Calculated properties

monoclinic HfO2 (P21/c), Ba on Hf's site next to Ta on Hf's site, charge -2, spin 1/2, about C1 symmetry, nucleus: Hf with 7 O at 2.04 to 2.23 Å, 3.38 Å from the atom with the most spin; HSE06 (remark: hardly checked against measurements for such a metal; the isotropic part lacks core polarization); ¹⁷⁷Hf Fermi contact hyperfine interaction 20.2 MHz; ¹⁷⁷Hf anisotropic hyperfine parameter b (A∥ = a + 2b) -0.36 MHz